Calculated properties

Compound  Symmetry  Theory  HSE06+D4 adsorption energy of fluorine [eV]
ZrHfO$_{4}$(011)  Pmma, #51  the study of adsorption in HSE06+D4 (starting from r2SCAN's structures)  1.95
palmierite-type Nb$_{2}$Ba$_{3}$O$_{8}$(01$\bar{1}$5)  -  the study of adsorption in HSE06+D4 (starting from r2SCAN's structures)  0.93
Hf$_{2}$CdCaO$_{6}$(0001)  R$\bar{3}$, #148  the study of adsorption in HSE06+D4 (starting from r2SCAN's structures)  2.26